Relaxed structures from a DFT study of these cases:
- interstitial Br in TiSi2 (Cmcm); Br takes a site of Si and pushes that atom out
- a neutral Si vacancy in TiSi2 (Cmcm); the lowest of the inequivalent Si sites
- Br trapped at a vacancy of Si in TiSi2 (Cmcm); the lowest of the inequivalent Si sites
- a neutral Ti vacancy in TiSi2 (Cmcm)
- Br trapped at a vacancy of Ti in TiSi2 (Cmcm)
- Br migration by the interstitial mechanism in TiSi2 (Cmcm); at rest Br takes a site of Si and pushes that atom out

They can include metastable forms, forms that only their symmetry keeps from distorting, and reference structures, such as a clean host or a free molecule. Many lattices were held, and may come from another functional. Learned potentials proposed many of the starting structures, and made any amorphous part.

A supercell (1 Br, 80 Si and 40 Ti atoms), relaxed in r2SCAN:
121
Lattice="-8.8213 6.7651 -7.1319 -8.8213 6.7651 7.1319 8.8213 6.7651 -7.1319" pbc="T T T"
Si -1.722 13.097 -11.589
Ti -3.545 12.118 -9.821
Ti 0 12.128 -9.777
Si -5.281 14.323 -9.801
Si -5.385 10.136 -9.72
Si -1.749 14.442 -9.743
Si 1.979 10.122 -9.628
Si -1.802 10.093 -9.492
Si -5.211 16.92 -8.102
Ti -1.771 8.126 -7.98
Ti 1.788 8.15 -8.012
Ti -5.317 8.165 -8.01
Ti 5.305 8.167 -8.024
Si -3.595 10.143 -7.97
Si 0.06 10.134 -8.003
Si -7.096 10.169 -7.988
Si -5.286 12.729 -8.031
Si -1.761 12.759 -8.036
Ti -7.034 14.915 -8.033
Ti -3.517 14.932 -8.023
Si 3.612 10.155 -7.944
Si -6.845 16.888 -6.418
Si -7.066 7.575 -6.257
Si 7.072 7.675 -6.303
Ti -8.824 18.892 -6.269
Si -3.543 7.549 -6.232
Si 0.01 7.549 -6.231
Si 3.541 7.558 -6.245
Si -1.757 10.141 -6.227
Si 1.786 10.15 -6.215
Si -8.828 10.175 -6.238
Si -5.315 10.152 -6.211
Ti -3.522 12.128 -6.242
Ti 0 12.122 -6.248
Ti -7.056 12.151 -6.238
Si -8.826 14.286 -6.248
Si -5.256 14.287 -6.245
Si -1.758 14.313 -6.234
Si -3.532 5.971 -4.457
Si -0.006 5.97 -4.457
Si 3.501 5.998 -4.457
Si -7.032 6.064 -4.458
Ti -8.807 8.221 -4.457
Ti -5.304 8.18 -4.458
Ti -1.766 8.157 -4.457
Ti 1.776 8.165 -4.457
Ti 5.298 8.201 -4.457
Si -3.52 10.143 -4.457
Si 0.004 10.141 -4.457
Si -10.569 10.194 -4.457
Si -7.066 10.178 -4.457
Si 3.542 10.158 -4.457
Si -8.826 12.749 -4.457
Si -5.254 12.705 -4.457
Si -1.755 12.733 -4.457
Ti -6.943 14.858 -4.458
Ti -3.507 14.918 -4.457
Ti -10.678 15.006 -4.459
Br -8.422 16.875 -4.456
Si -5.242 16.902 -4.458
Si -10.769 17.648 -4.458
Si -3.51 3.372 -2.673
Si -0.016 3.383 -2.673
Ti -5.283 5.363 -2.669
Ti -1.771 5.375 -2.676
Ti 1.748 5.372 -2.666
Si -3.543 7.549 -2.682
Si 0.01 7.549 -2.683
Si -7.065 7.575 -2.657
Si -1.757 10.141 -2.687
Si 1.786 10.15 -2.699
Si -12.315 10.166 -2.701
Si -8.828 10.175 -2.676
Si -5.315 10.152 -2.704
Ti -14.107 12.138 -2.683
Ti -3.523 12.128 -2.673
Ti 0 12.122 -2.666
Ti -10.588 12.15 -2.668
Ti -7.055 12.151 -2.676
Si -12.377 14.326 -2.667
Si -8.827 14.287 -2.668
Si -5.257 14.287 -2.67
Si -1.758 14.314 -2.681
Ti 0.002 1.422 -0.907
Si -1.76 3.404 -0.894
Si -7.059 5.976 -0.893
Si -3.538 5.976 -0.893
Si -0.003 5.965 -0.901
Ti -1.771 8.125 -0.934
Ti -8.819 8.187 -0.876
Ti -5.317 8.165 -0.905
Si -3.596 10.143 -0.945
Si 0.06 10.134 -0.912
Si -10.581 10.17 -0.889
Si -7.096 10.169 -0.927
Si -15.882 12.741 -0.889
Si -12.359 12.742 -0.89
Si -8.824 12.731 -0.882
Si -5.286 12.729 -0.883
Si -1.761 12.759 -0.88
Si -1.803 10.092 0.577
Si -5.385 10.136 0.805
Si -3.493 3.401 0.918
Ti -5.285 5.373 0.901
Ti -1.767 5.385 0.886
Si -7.081 7.539 0.888
Si -3.556 7.561 0.884
Si -12.331 10.137 0.89
Si -8.837 10.148 0.89
Ti -14.104 12.128 0.887
Ti -10.593 12.14 0.893
Ti -7.074 12.138 0.884
Ti -3.544 12.119 0.906
Si -7.078 5.966 2.675
Si -3.531 6.004 2.675
Ti -5.368 8.11 2.674
Ti -8.828 8.167 2.674
Si -3.994 10.102 2.674
Si -10.585 10.156 2.674
Si -7.106 10.161 2.675
Si -7.081 7.539 4.462

A supercell (1 Br, 80 Si and 40 Ti atoms), relaxed in r2SCAN:
121
Lattice="-8.8213 6.7651 -7.1319 -8.8213 6.7651 7.1319 8.8213 6.7651 -7.1319" pbc="T T T"
Si -1.774 12.745 -11.595
Si -5.293 16.125 -9.974
Si -5.293 10.093 -9.811
Si -1.81 10.121 -9.786
Si 1.754 10.154 -9.799
Ti -3.523 12.086 -9.808
Ti -0.033 12.129 -9.791
Si -5.293 13.917 -9.796
Si -1.772 14.31 -9.814
Si -0.041 10.14 -8.056
Si 3.529 10.14 -8.06
Ti -7.069 14.922 -8.052
Ti -3.516 14.921 -8.052
Ti -5.293 8.155 -8.014
Ti -1.78 8.154 -8.021
Ti 1.756 8.157 -8.037
Ti 5.301 8.157 -8.037
Si -7.036 10.128 -8.012
Si -3.55 10.128 -8.011
Si -5.293 12.54 -7.955
Si -1.776 12.748 -8.024
Br -5.295 17.074 -7.668
Si 3.529 7.504 -6.26
Si -8.787 10.136 -6.261
Si -1.798 10.136 -6.262
Si 1.687 10.151 -6.327
Ti -0.023 12.136 -6.256
Si -7.057 7.573 -6.209
Si -3.529 7.573 -6.209
Si 0.001 7.556 -6.243
Si 7.056 7.556 -6.243
Si -5.293 10.128 -6.214
Ti -7.066 12.119 -6.22
Ti -3.519 12.119 -6.22
Si -5.293 14.233 -6.249
Si -8.814 14.317 -6.237
Si -1.771 14.317 -6.237
Ti -8.831 18.901 -6.217
Si -7.22 16.922 -6.032
Si 3.529 10.207 -4.882
Si 3.529 5.823 -4.536
Si 0.01 5.98 -4.463
Ti -8.824 8.17 -4.459
Ti -1.762 8.17 -4.458
Ti 1.779 8.166 -4.495
Ti 5.278 8.166 -4.495
Si -10.532 10.157 -4.531
Si -0.054 10.157 -4.531
Si -8.822 12.745 -4.453
Si -1.763 12.745 -4.453
Ti -10.603 14.913 -4.455
Si -7.086 6.005 -4.414
Si -3.499 6.004 -4.414
Ti -5.293 8.184 -4.425
Si -7.059 10.153 -4.443
Si -3.526 10.153 -4.443
Si -5.293 12.714 -4.437
Ti -7.057 14.919 -4.45
Ti -3.528 14.919 -4.45
Si -8.901 16.909 -4.383
Si -5.293 16.915 -4.425
Si -3.518 3.389 -2.667
Si 0.046 3.356 -2.654
Ti 1.759 5.321 -2.676
Ti -5.293 5.378 -2.668
Ti -1.732 5.364 -2.659
Si 0.008 7.545 -2.683
Si -7.07 7.585 -2.661
Si -3.516 7.585 -2.661
Si -8.814 10.144 -2.67
Si -5.293 10.144 -2.671
Si -1.772 10.144 -2.67
Si -12.027 10.169 -2.718
Si 1.44 10.169 -2.718
Ti -14.114 12.05 -2.741
Ti -7.064 12.132 -2.67
Ti -3.521 12.132 -2.67
Ti -10.562 12.161 -2.671
Ti -0.024 12.162 -2.671
Si -12.363 14.308 -2.686
Si -8.826 14.323 -2.674
Si -5.293 14.314 -2.674
Si -1.759 14.323 -2.674
Ti 0.015 1.389 -0.889
Si -1.723 3.375 -0.924
Si -7.078 5.987 -0.907
Si -3.507 5.987 -0.907
Si 0.012 5.983 -0.891
Ti -8.834 8.165 -0.887
Ti -5.293 8.16 -0.895
Ti -1.752 8.165 -0.887
Si -7.061 10.143 -0.896
Si -3.524 10.143 -0.896
Si -8.824 12.747 -0.889
Si -5.293 12.717 -0.908
Si -1.761 12.747 -0.889
Si -15.877 12.802 -0.873
Si -12.352 12.801 -0.873
Si -10.573 10.159 -0.827
Si -0.013 10.159 -0.827
Si -3.451 3.385 0.805
Ti -5.293 5.419 0.824
Ti -1.741 5.371 0.876
Si -7.069 7.558 0.88
Si -3.517 7.558 0.88
Si -8.8 10.127 0.909
Si -5.293 10.124 0.874
Si -1.785 10.127 0.909
Ti -10.575 12.136 0.914
Ti -7.07 12.111 0.873
Ti -3.516 12.111 0.873
Si -12.188 10.156 1.099
Ti -14.114 12.216 1.06
Si -7.061 5.97 2.656
Si -3.525 5.97 2.656
Ti -8.804 8.148 2.677
Ti -5.293 8.145 2.657
Si -10.506 10.144 2.748
Si -7.044 10.124 2.665
Si -3.542 10.124 2.665
Si -7.044 7.543 4.445

A supercell (1 Br, 80 Si and 40 Ti atoms), relaxed in r2SCAN:
121
Lattice="-8.8213 6.7651 -7.1319 -8.8213 6.7651 7.1319 8.8213 6.7651 -7.1319" pbc="T T T"
Si -1.773 12.742 -11.595
Si -5.293 16.09 -9.928
Si -5.293 10.091 -9.811
Si -1.805 10.121 -9.787
Si 1.755 10.154 -9.798
Ti -3.519 12.077 -9.81
Ti -0.033 12.129 -9.786
Si -5.293 13.89 -9.811
Si -1.77 14.307 -9.816
Si -0.037 10.141 -8.051
Si 3.529 10.142 -8.056
Ti -7.066 14.911 -8.073
Ti -3.52 14.91 -8.074
Ti -5.293 8.157 -8.009
Ti -1.775 8.159 -8.019
Ti 1.757 8.158 -8.034
Ti 5.3 8.158 -8.034
Si -7.038 10.13 -8.011
Si -3.548 10.13 -8.011
Si -5.293 12.546 -7.953
Si -1.78 12.752 -8.024
Br -5.293 17.247 -7.701
Si 3.529 7.498 -6.255
Si -8.789 10.14 -6.26
Si -1.797 10.14 -6.26
Si 1.695 10.149 -6.318
Ti -0.021 12.136 -6.254
Si -5.293 14.263 -6.265
Si -7.061 7.59 -6.198
Si -3.525 7.59 -6.198
Si 0.001 7.555 -6.242
Si 7.056 7.555 -6.242
Si -5.293 10.132 -6.211
Ti -7.066 12.122 -6.22
Ti -3.52 12.122 -6.22
Si -8.811 14.319 -6.238
Si -1.774 14.319 -6.238
Ti -8.83 18.903 -6.216
Si -7.212 16.919 -6.045
Si 3.529 10.206 -4.842
Si 3.529 5.801 -4.543
Si 0.008 5.977 -4.463
Ti -8.827 8.175 -4.456
Ti -1.759 8.175 -4.456
Ti 1.78 8.16 -4.492
Ti 5.277 8.16 -4.492
Si -10.534 10.156 -4.53
Si -0.052 10.156 -4.531
Si -8.825 12.746 -4.453
Si -1.761 12.746 -4.453
Ti -10.6 14.914 -4.455
Ti -7.056 14.922 -4.451
Ti -3.53 14.922 -4.451
Si -7.097 6.013 -4.403
Si -3.489 6.013 -4.403
Ti -5.293 8.191 -4.419
Si -7.06 10.159 -4.442
Si -3.525 10.159 -4.442
Si -5.293 12.732 -4.445
Si -8.893 16.909 -4.388
Si -5.293 16.92 -4.433
Si -3.519 3.389 -2.666
Si 0.04 3.356 -2.655
Ti 1.754 5.312 -2.678
Ti -5.293 5.378 -2.667
Ti -1.731 5.363 -2.654
Si 0.006 7.542 -2.684
Si -7.071 7.592 -2.655
Si -3.514 7.592 -2.655
Si -8.817 10.147 -2.668
Si -5.293 10.149 -2.67
Si -1.769 10.147 -2.668
Si -12.033 10.164 -2.724
Si 1.447 10.164 -2.724
Ti -14.114 12.053 -2.736
Ti -7.064 12.136 -2.671
Ti -3.521 12.136 -2.671
Ti -10.568 12.162 -2.668
Ti -0.017 12.162 -2.668
Si -12.36 14.32 -2.687
Si -8.825 14.326 -2.675
Si -5.293 14.319 -2.672
Si -1.76 14.326 -2.675
Ti 0.011 1.393 -0.887
Si -1.727 3.376 -0.919
Si -7.077 5.988 -0.903
Si -3.509 5.988 -0.903
Si 0.016 5.987 -0.892
Ti -8.835 8.167 -0.886
Ti -5.293 8.162 -0.893
Ti -1.75 8.167 -0.886
Si -7.063 10.146 -0.896
Si -3.523 10.146 -0.896
Si -8.826 12.748 -0.89
Si -5.293 12.719 -0.91
Si -1.759 12.748 -0.89
Si -15.887 12.83 -0.864
Si -12.342 12.83 -0.864
Si -10.58 10.16 -0.83
Si -0.005 10.16 -0.83
Si -3.46 3.384 0.813
Ti -5.293 5.413 0.836
Ti -1.744 5.371 0.878
Si -7.069 7.558 0.882
Si -3.517 7.558 0.882
Si -8.804 10.128 0.908
Si -5.293 10.123 0.874
Si -1.782 10.128 0.908
Ti -10.577 12.138 0.916
Ti -7.073 12.11 0.871
Ti -3.513 12.11 0.871
Si -12.195 10.154 1.086
Ti -14.114 12.252 1.103
Si -7.062 5.974 2.66
Si -3.523 5.973 2.66
Ti -8.807 8.149 2.677
Ti -5.293 8.146 2.659
Si -10.515 10.144 2.744
Si -7.046 10.123 2.665
Si -3.539 10.123 2.665
Si -7.046 7.555 4.445

A supercell (1 Br, 80 Si and 40 Ti atoms), relaxed in r2SCAN:
121
Lattice="-8.8213 6.7651 -7.1319 -8.8213 6.7651 7.1319 8.8213 6.7651 -7.1319" pbc="T T T"
Si -1.76 12.562 -11.664
Si -5.287 10.122 -9.811
Si -1.786 10.087 -9.796
Si 1.754 10.116 -9.802
Ti -3.546 12.072 -9.81
Ti 0.008 12.066 -9.801
Si -1.762 13.878 -9.802
Si -5.286 14.261 -9.817
Ti -1.776 8.146 -8.018
Ti 1.763 8.146 -8.019
Ti -5.298 8.164 -8.018
Ti 5.298 8.161 -8.021
Si -3.537 10.125 -8.021
Si -0.017 10.11 -8.031
Si 3.506 10.137 -8.049
Si -7.029 10.151 -8.035
Si -5.282 12.727 -8.016
Ti -7.083 14.924 -8.024
Ti -3.418 14.92 -8.033
Br -5.274 16.883 -8.039
Si -1.757 12.559 -7.949
Si -5.274 10.139 -6.252
Si 1.722 10.136 -6.293
Si -8.771 10.158 -6.294
Ti -8.819 18.884 -6.253
Si 7.058 7.52 -6.217
Si -7.071 7.571 -6.218
Si -3.55 7.56 -6.223
Si 0 7.557 -6.229
Si 3.544 7.562 -6.229
Si -1.789 10.12 -6.248
Ti -7.043 12.142 -6.247
Ti -3.537 12.12 -6.224
Ti 0 12.113 -6.24
Si -8.816 14.312 -6.248
Si -5.268 14.286 -6.231
Si -1.751 14.265 -6.242
Si -7.179 16.888 -6.118
Si -10.579 10.255 -4.726
Si -7.069 5.98 -4.46
Si 3.537 5.956 -4.472
Ti -1.779 8.159 -4.454
Ti 1.756 8.156 -4.467
Si -0.053 10.149 -4.495
Si 3.407 10.149 -4.541
Si -7.018 10.171 -4.505
Si -8.821 12.74 -4.463
Ti -10.598 14.907 -4.465
Si -5.322 16.888 -4.457
Si -3.544 5.989 -4.438
Si 0.012 5.979 -4.443
Ti -8.864 8.214 -4.411
Ti -5.302 8.185 -4.445
Ti 5.325 8.213 -4.427
Si -3.529 10.151 -4.447
Si -5.281 12.734 -4.445
Si -1.761 12.728 -4.442
Ti -7.061 14.901 -4.447
Ti -3.516 14.912 -4.431
Si -8.862 16.88 -4.431
Si -12.493 10.401 -3.036
Si 1.62 10.15 -2.804
Si -3.535 3.383 -2.667
Si 0.024 3.382 -2.651
Ti -5.312 5.358 -2.685
Ti -1.76 5.372 -2.663
Ti 1.783 5.369 -2.672
Si -7.056 7.544 -2.674
Si -3.537 7.572 -2.671
Si 0.001 7.556 -2.673
Si -1.768 10.14 -2.672
Si -8.534 10.247 -2.67
Si -5.277 10.15 -2.671
Ti -10.573 12.083 -2.671
Ti -3.524 12.135 -2.668
Ti -0.011 12.141 -2.678
Ti -14.162 12.196 -2.749
Ti -7.024 12.181 -2.669
Si -12.363 14.329 -2.684
Si -8.83 14.309 -2.676
Si -5.281 14.324 -2.667
Si -1.757 14.323 -2.671
Si -10.582 9.319 -2.622
Ti 0.001 1.404 -0.885
Si -1.768 3.381 -0.905
Si -7.066 5.979 -0.893
Si -3.55 5.985 -0.909
Si 0.005 5.969 -0.904
Ti -8.848 8.193 -0.921
Ti -5.297 8.171 -0.896
Ti -1.758 8.16 -0.9
Si -3.523 10.149 -0.897
Si 0.022 10.153 -0.895
Si -8.814 12.749 -0.877
Si -1.763 12.744 -0.896
Si -15.887 12.793 -0.889
Si -12.357 12.788 -0.889
Si -5.282 12.753 -0.883
Si -7.01 10.167 -0.839
Si -10.602 10.254 -0.585
Si -3.576 3.399 0.827
Ti -1.761 5.413 0.832
Ti -5.315 5.369 0.871
Si -7.075 7.572 0.872
Si -3.537 7.576 0.867
Si -8.766 10.149 0.939
Si -5.271 10.137 0.906
Si -1.767 10.122 0.877
Ti -14.122 12.13 0.94
Ti -7.045 12.137 0.901
Ti -3.534 12.118 0.877
Ti -10.575 12.182 0.946
Si -12.275 10.16 1.095
Si -3.53 6.012 2.648
Si -7.08 6.004 2.654
Ti -8.814 8.167 2.68
Ti -5.297 8.165 2.653
Si -3.526 10.122 2.664
Si -10.542 10.151 2.738
Si -7.035 10.152 2.694
Si -7.065 7.574 4.446

A supercell (1 Br, 80 Si and 40 Ti atoms), relaxed in r2SCAN:
121
Lattice="-8.8213 6.7651 -7.1319 -8.8213 6.7651 7.1319 8.8213 6.7651 -7.1319" pbc="T T T"
Si -1.821 12.79 -11.565
Si -5.213 14.271 -9.875
Si -5.286 10.142 -9.816
Si -1.794 10.136 -9.779
Si 1.764 10.18 -9.802
Ti -3.528 12.121 -9.807
Ti -0.005 12.151 -9.817
Si -1.759 14.339 -9.799
Ti -7.058 14.805 -8.337
Si -5.293 12.705 -8.061
Si -5.198 16.844 -8.149
Ti -5.284 8.2 -8.026
Ti -1.775 8.183 -7.997
Ti 1.764 8.166 -8.023
Ti 5.303 8.183 -7.997
Si -7.057 10.173 -8.039
Si -3.54 10.162 -8.01
Si 0 10.16 -8.015
Si 3.527 10.16 -8.015
Si -1.758 12.733 -8.031
Ti -3.499 14.885 -8.041
Si -0.002 7.542 -6.24
Si 3.529 7.542 -6.24
Si -3.495 7.613 -6.24
Si 7.023 7.611 -6.24
Si -7.057 7.655 -6.24
Si -8.814 10.161 -6.24
Si -5.301 10.161 -6.24
Si -1.757 10.172 -6.24
Si 1.764 10.156 -6.24
Ti -7.058 12.131 -6.24
Ti -3.527 12.127 -6.24
Ti 0.008 12.15 -6.24
Si -8.848 14.215 -6.24
Si -5.269 14.217 -6.24
Si -1.761 14.302 -6.24
Si -7.059 15.676 -6.24
Br -7.056 17.865 -6.242
Ti -9.079 19.008 -6.24
Si -0.014 5.934 -4.487
Si 3.542 5.934 -4.487
Ti -8.831 8.2 -4.454
Ti -5.284 8.2 -4.454
Ti -1.775 8.183 -4.483
Ti 1.764 8.166 -4.458
Ti 5.302 8.183 -4.483
Si -10.575 10.161 -4.471
Si -3.54 10.162 -4.47
Si 0 10.16 -4.466
Si 3.527 10.16 -4.466
Si -3.472 6.025 -4.433
Si -7.057 6.176 -4.41
Si -7.058 10.173 -4.441
Si -8.822 12.704 -4.419
Si -5.293 12.705 -4.419
Si -1.758 12.733 -4.449
Ti -10.616 14.884 -4.439
Ti -3.499 14.885 -4.439
Si -8.917 16.844 -4.333
Si -5.198 16.844 -4.332
Ti -7.058 14.806 -4.143
Si -0.007 3.377 -2.685
Ti 1.764 5.348 -2.714
Ti -5.288 5.386 -2.685
Ti -1.766 5.356 -2.675
Si -0.081 7.506 -2.743
Si -3.535 7.574 -2.667
Si -12.321 10.135 -2.701
Si -8.829 10.142 -2.664
Si -5.286 10.142 -2.663
Si -1.794 10.136 -2.701
Si 1.764 10.18 -2.678
Ti -10.588 12.121 -2.673
Ti -3.527 12.121 -2.673
Ti -14.11 12.151 -2.663
Ti -0.005 12.15 -2.663
Si -12.356 14.339 -2.681
Si -1.759 14.338 -2.681
Si -3.499 3.37 -2.647
Si -7.058 7.666 -2.631
Ti -7.058 12.114 -2.635
Si -8.902 14.271 -2.605
Si -5.213 14.271 -2.605
Si -0.096 10.078 -1.016
Ti -0.009 1.434 -0.894
Si -1.753 3.396 -0.878
Si -0.001 5.939 -0.929
Si -7.058 6 -0.909
Si -3.536 5.968 -0.899
Ti -1.795 8.119 -0.909
Ti -8.825 8.163 -0.877
Ti -5.29 8.162 -0.878
Si -10.59 10.136 -0.887
Si -7.058 10.149 -0.879
Si -3.525 10.136 -0.888
Si -8.835 12.699 -0.862
Si -5.28 12.699 -0.862
Si -12.293 12.79 -0.915
Si -1.821 12.79 -0.915
Si -15.879 12.942 -0.939
Si -3.537 3.406 0.892
Ti -5.301 5.385 0.891
Ti -1.768 5.361 0.892
Si -3.533 7.537 0.892
Si -7.058 7.551 0.892
Si -12.396 10.092 0.892
Si -8.831 10.134 0.892
Si -5.285 10.134 0.892
Si -1.72 10.091 0.892
Ti -10.602 12.11 0.892
Ti -7.058 12.124 0.892
Ti -3.513 12.11 0.892
Ti -13.856 12.245 0.892
Si -7.058 6 2.692
Si -3.536 5.968 2.683
Ti -8.825 8.163 2.661
Ti -5.29 8.163 2.661
Si -10.59 10.136 2.671
Si -7.058 10.149 2.662
Si -3.525 10.136 2.671
Si -7.058 7.666 4.414

A supercell (1 Br, 80 Si and 40 Ti atoms), relaxed in r2SCAN:
121
Lattice="-8.8213 6.7651 -7.1319 -8.8213 6.7651 7.1319 8.8213 6.7651 -7.1319" pbc="T T T"
Si -1.724 12.761 -11.597
Si 1.763 12.083 -11.472
Si -5.233 10.182 -9.865
Si -1.74 10.13 -9.829
Si 1.763 10.07 -9.782
Ti -0.015 12.095 -9.788
Ti -3.493 12.152 -9.834
Si -5.274 14.309 -9.825
Si -1.736 14.335 -9.82
Si -7.058 10.288 -8.356
Si -3.47 10.2 -8.091
Si -7.057 18.852 -8.141
Ti 1.763 8.138 -8.006
Ti -1.778 8.173 -8.022
Ti 5.304 8.173 -8.022
Ti -5.278 8.316 -8.046
Si 0 10.141 -8.018
Si 3.526 10.141 -8.018
Si -5.273 12.731 -8.041
Si -1.735 12.763 -8.032
Ti -7.058 14.862 -8.047
Ti -3.511 14.892 -8.033
Si -5.281 16.813 -8.018
Br -7.053 7.164 -6.237
Si -3.567 7.557 -6.24
Si -0.022 7.564 -6.24
Si 3.549 7.564 -6.24
Si 7.093 7.556 -6.24
Si -7.061 9.568 -6.241
Si 1.763 10.136 -6.24
Si -1.747 10.157 -6.24
Si -9.166 10.281 -6.24
Si -4.955 10.279 -6.24
Ti -7.058 12.132 -6.24
Ti 0.013 12.133 -6.24
Ti -3.464 12.21 -6.24
Si -8.834 14.297 -6.24
Si -5.282 14.296 -6.24
Si -1.727 14.334 -6.24
Si -7.058 16.746 -6.24
Ti -8.807 18.711 -6.24
Si -3.57 5.996 -4.465
Si -0.031 5.976 -4.482
Si 3.557 5.976 -4.482
Ti 1.763 8.138 -4.474
Ti -1.778 8.174 -4.459
Ti 5.305 8.173 -4.459
Si 0 10.141 -4.463
Si 3.526 10.141 -4.463
Si -8.835 16.814 -4.463
Si -5.281 16.813 -4.463
Ti -8.837 8.316 -4.438
Ti -5.278 8.315 -4.434
Si -10.648 10.201 -4.389
Si -3.47 10.2 -4.389
Si -8.844 12.731 -4.44
Si -5.272 12.731 -4.439
Si -1.735 12.763 -4.448
Ti -10.604 14.893 -4.449
Ti -7.058 14.861 -4.433
Ti -3.511 14.892 -4.447
Si -7.058 10.287 -4.125
Si -7.058 7.401 -2.782
Si -3.555 3.365 -2.697
Si -0.062 3.417 -2.733
Ti -5.279 5.33 -2.657
Ti -1.802 5.387 -2.702
Ti 1.763 5.443 -2.743
Si -0.021 7.544 -2.693
Si -3.557 7.57 -2.687
Si -12.376 10.13 -2.652
Si -1.741 10.13 -2.652
Si 1.763 10.071 -2.698
Ti -14.1 12.095 -2.692
Ti -0.016 12.095 -2.692
Si -12.378 14.335 -2.662
Si -8.843 14.309 -2.656
Si -5.274 14.309 -2.655
Si -1.736 14.335 -2.66
Si -8.883 10.182 -2.616
Si -5.233 10.182 -2.615
Ti -10.623 12.152 -2.647
Ti -7.058 12.208 -2.605
Ti -3.493 12.152 -2.647
Si -1.826 3.436 -0.96
Ti -0.016 1.551 -0.911
Si -7.058 5.995 -0.883
Si -3.56 5.998 -0.901
Si -0.023 5.966 -0.909
Ti -1.783 8.128 -0.9
Ti -8.805 8.163 -0.909
Ti -5.312 8.163 -0.909
Si -0.013 10.049 -0.886
Si -10.607 10.14 -0.865
Si -3.509 10.14 -0.865
Si -7.058 10.153 -0.879
Si -8.853 12.741 -0.867
Si -5.264 12.741 -0.867
Si -12.391 12.761 -0.884
Si -1.725 12.761 -0.884
Si -3.548 3.391 0.891
Ti -5.308 5.369 0.892
Ti -1.832 5.447 0.891
Si -7.058 7.575 0.892
Si -3.569 7.569 0.892
Si -12.346 10.089 0.892
Si -8.824 10.141 0.892
Si -5.293 10.141 0.892
Si -1.769 10.091 0.892
Ti -14.128 11.943 0.891
Ti -10.624 12.122 0.892
Ti -7.058 12.131 0.892
Ti -3.492 12.123 0.892
Si -10.607 10.14 2.649
Si -3.509 10.141 2.648
Si -7.058 5.995 2.667
Si -3.56 5.998 2.684
Ti -8.805 8.163 2.692
Ti -5.312 8.163 2.693
Si -7.058 10.153 2.662
Si -7.059 7.402 4.566

A supercell (1 Br, 80 Si and 40 Ti atoms), relaxed in r2SCAN:
121
Lattice="-8.8213 6.7651 -7.1319 -8.8213 6.7651 7.1319 8.8213 6.7651 -7.1319" pbc="T T T"
Si -1.709 12.767 -11.577
Si 1.764 11.581 -11.449
Si -5.242 10.173 -9.863
Si -1.758 10.125 -9.8
Ti -3.497 12.144 -9.825
Ti -0.001 12.072 -9.755
Si -5.274 14.328 -9.828
Si -1.752 14.332 -9.792
Si 1.764 9.999 -9.669
Si -7.058 10.313 -8.311
Ti -5.312 8.252 -8.072
Si -3.508 10.173 -8.064
Si -5.281 12.742 -8.051
Ti -7.058 14.878 -8.05
Ti 1.764 8.116 -7.984
Ti -1.788 8.16 -8.014
Ti 5.316 8.159 -8.014
Si -0.023 10.129 -7.993
Si 3.551 10.129 -7.993
Si -1.748 12.748 -8.024
Ti -3.529 14.916 -8.028
Si -5.296 16.882 -8.046
Si -7.057 9.15 -6.355
Si -3.587 7.538 -6.252
Si 7.114 7.538 -6.251
Ti -7.057 12.091 -6.263
Si -7.058 16.794 -6.294
Ti -8.829 18.771 -6.288
Si -0.029 7.562 -6.234
Si 3.556 7.562 -6.234
Si 1.764 10.134 -6.229
Si -1.769 10.151 -6.231
Si -9.04 10.269 -6.231
Si -5.074 10.269 -6.23
Ti 0.001 12.127 -6.233
Ti -3.495 12.186 -6.247
Si -8.823 14.294 -6.247
Si -5.292 14.294 -6.247
Si -1.748 14.325 -6.244
Br -7.058 6.892 -5.463
Si -0.035 5.981 -4.477
Si 3.563 5.981 -4.477
Ti -1.798 8.174 -4.46
Ti 1.764 8.153 -4.465
Ti 5.326 8.174 -4.46
Si -0.002 10.143 -4.46
Si 3.529 10.143 -4.46
Si -8.83 12.734 -4.452
Si -5.285 12.735 -4.452
Si -1.745 12.751 -4.453
Ti -10.603 14.885 -4.452
Ti -3.513 14.885 -4.452
Si -8.902 16.789 -4.464
Si -5.213 16.789 -4.464
Si -3.585 6.002 -4.445
Ti -8.846 8.298 -4.376
Ti -5.267 8.299 -4.375
Si -10.626 10.199 -4.414
Si -3.488 10.2 -4.414
Ti -7.057 14.893 -4.447
Si -7.057 10.27 -4.279
Si -3.536 3.36 -2.668
Si -0.051 3.408 -2.732
Ti -1.797 5.379 -2.693
Ti 1.764 5.438 -2.747
Si -7.057 7.429 -2.652
Si -3.541 7.567 -2.659
Si -0.02 7.563 -2.696
Si -12.368 10.145 -2.663
Si -1.747 10.145 -2.662
Si 1.764 10.134 -2.689
Ti -14.125 12.125 -2.697
Ti -10.603 12.147 -2.662
Ti -3.512 12.148 -2.662
Ti 0.01 12.125 -2.698
Si -12.373 14.328 -2.672
Si -8.838 14.302 -2.656
Si -5.277 14.302 -2.655
Si -1.743 14.328 -2.672
Ti -5.292 5.307 -2.623
Si -8.847 10.186 -2.625
Si -5.268 10.187 -2.625
Ti -7.058 12.185 -2.634
Si -15.88 12.782 -0.962
Ti 0.018 1.486 -0.94
Si -1.786 3.408 -0.932
Si -3.545 5.983 -0.891
Si -0.013 5.977 -0.918
Ti -8.812 8.167 -0.88
Ti -5.302 8.167 -0.881
Ti -1.764 8.151 -0.895
Si -10.596 10.148 -0.882
Si -3.519 10.148 -0.882
Si 0.002 10.117 -0.913
Si -7.058 10.155 -0.874
Si -12.379 12.74 -0.903
Si -8.847 12.735 -0.868
Si -5.268 12.735 -0.868
Si -1.735 12.74 -0.903
Si -7.058 5.967 -0.848
Ti -14.108 12.006 0.843
Si -3.525 3.386 0.901
Ti -5.295 5.362 0.898
Ti -1.8 5.421 0.885
Si -7.057 7.565 0.898
Si -3.546 7.559 0.888
Si -12.344 10.104 0.874
Si -1.772 10.104 0.874
Si -8.829 10.156 0.89
Si -5.286 10.156 0.89
Ti -10.631 12.128 0.893
Ti -7.058 12.141 0.892
Ti -3.484 12.128 0.893
Si -7.058 10.163 2.648
Si -7.057 5.979 2.659
Si -3.55 5.986 2.679
Ti -8.821 8.175 2.664
Ti -5.295 8.175 2.664
Si -10.611 10.147 2.651
Si -3.504 10.147 2.651
Si -7.058 7.554 4.426
